Compound & Symmetry & Case & Functional & Surface energy [J/m2] & measured \\
\hline
antifluorite Li2Se & Fm-3m & (110) surface, 17.0 Å film & r2SCAN & 0.51 & - \\
GeSiN2O & P21 & (100) surface, 9.6 Å film & MACE-MPA-0 (machine-learned potential) & 1.59 & - \\
C₂GeSi₂Sn & P3m1, #156 & (112̄0)-oriented surface, 5.2 Å thick & LDA & 1.21 & - \\
HfTiGe2Si2 & F222 & (110) surface, 6.6 Å film & PBE & 1.51 & - \\
CGeSi₂ & P3m1, #156 & (112̄0)-oriented surface, 6.8 Å thick & PBEsol & 0.47 & - \\
TiVO4 & Cmmm & (100) surface, 13.0 Å film & PBE & 0.21 & - \\
indium gallium nitride (InGaN₂) & Pmc2₁, #26 & (010)-oriented surface, 5.9 Å thick & MACE-MPA-0 (machine-learned potential) & 1.24 & - \\
A-type O₃Y₂ & P3̄m1, #164 & (112̄0)-oriented surface, 3.6 Å thick & MACE-MPA-0 (machine-learned potential) & 1.14 & O3Y2 (cubic, Ia-3): mean surface energy = 1.66 J/m² (surface enthalpy) \\